Simulation summary

C5H10N2O (space group Cc) | HSE06 | calculated minimum vertical gap between the valence and conduction bands: 5.81 eV | calculated Eg^SOC: 5.53 eV
KMnCrCl5 (potassium manganese chromium chloride) (space group C2/c) | r²SCAN+U+rVV10 | calculated minimum vertical gap between the valence and conduction bands: 1.47 eV
scheelite-type VEuO4 | r2SCAN | calculated minimum vertical gap between the valence and conduction bands: 0.49 eV
CaSbS2Br (space group C2/m) | HSE06 | calculated minimum vertical gap between the valence and conduction bands: 2.39 eV | calculated Eg^SOC: 2.24 eV | calculated smallest same-k valence-to-conduction gap with SOC: 2.34 eV
NH4CdCl3 (space group Pnma) | HSE06 | calculated minimum vertical gap between the valence and conduction bands: 5.25 eV | calculated Eg^SOC: 5.08 eV
ScWO4 (space group Cmmm) | HSE06 | calculated minimum vertical gap between the valence and conduction bands: 2.03 eV
K2Mn(SO4)F3 (space group Pbcn) | HSE06 | calculated minimum vertical gap between the valence and conduction bands: 3.68 eV
Sr3Y2UN6 (strontium yttrium uranium nitride) (space group C2/m) | r2SCAN | calculated minimum vertical gap between the valence and conduction bands: 1.68 eV | calculated Eg^SOC: 1.42 eV
Lu2CAt2 (space group P-3m1) | HSE06 | calculated minimum vertical gap between the valence and conduction bands: 1.74 eV | calculated Eg^SOC: 0.00 eV
MoTeSe (space group P-6m2) | r²SCAN+rVV10 | calculated minimum vertical gap between the valence and conduction bands: 0.54 eV | calculated Eg^SOC: 0.42 eV
C12H14CdCl4N2 (space group P21/c) | HSE06 | calculated minimum vertical gap between the valence and conduction bands: 4.33 eV | calculated Eg^SOC: 4.32 eV
FrRuCl6 (francium ruthenium chloride) (space group R-3m) | HSE06 | calculated minimum vertical gap between the valence and conduction bands: 1.60 eV
C10H18N2O7 (space group Pc) | HSE06 | calculated minimum vertical gap between the valence and conduction bands: 6.72 eV | calculated Eg^SOC: 6.69 eV
ZrFeRhAl intermetallic (space group F-43m) | HSE06 | calculated minimum vertical gap between the valence and conduction bands: 0.86 eV
AgMnV2O7 (silver manganese vanadium oxide) (space group C2) | r²SCAN+U | calculated minimum vertical gap between the valence and conduction bands: 0.65 eV
LaSc(PO4)2 (space group P-3m1) | HSE06 | calculated minimum vertical gap between the valence and conduction bands: 5.86 eV | calculated Eg^SOC: 5.87 eV
Ba4RbSb3O (space group I4/mcm) | r²SCAN+rVV10 | calculated minimum vertical gap between the valence and conduction bands: 1.27 eV | calculated Eg^SOC: 1.14 eV
CuMgRhF6 (copper magnesium rhodium fluoride) (space group P42nm) | r2SCAN | calculated minimum vertical gap between the valence and conduction bands: 0.53 eV
C4H4ClNOS (space group P21/c) | HSE06 | calculated minimum vertical gap between the valence and conduction bands: 4.30 eV | calculated Eg^SOC: 4.16 eV
Rb2CrTe3O12 (space group R-3m) | HSE06 | calculated minimum vertical gap between the valence and conduction bands: 2.49 eV | calculated Eg^SOC: 2.31 eV
HgBeTe2 (mercury beryllium telluride) (space group Cm) | GW (G₀W₀@r²SCAN) | calculated minimum vertical gap between the valence and conduction bands: 1.72 eV | Z factor at the valence band edge: 0.78 | renormalisation factor Z at the conduction-band minimum: 0.79 | calculated Eg^SOC: 1.53 eV | calculated smallest same-k valence-to-conduction gap with SOC: 1.53 eV
C14H10Br2Cu2N4 (space group P21/c) | HSE06 | calculated minimum vertical gap between the valence and conduction bands: 1.90 eV | calculated Eg^SOC: 1.71 eV
Ag3NiF7 (silver nickel fluoride) (space group C2/m) | HSE06 | calculated minimum vertical gap between the valence and conduction bands: 1.17 eV
LaTmO3 (lanthanum thulium oxide) (space group Pnma) | HSE06 (remark: 4f levels left out) | calculated minimum vertical gap between the valence and conduction bands: 6.45 eV